baddeleyite-type hafnia, Ta_Hf-La_Hf, in its lowest form at each charge / DFT-HSE06 (remark: the supercell may bias an open shell's anisotropy; not checked against measurements) / strain derivative of the defect formation energy, dE_f/dε, for biaxial tension in the (001) plane, q = +1, E_F at the VBM: -133 meV/% / slope of defect formation energy vs. tensile strain, uniaxial stress along [100], charge +1, Fermi level at the valence band edge: 3 meV/%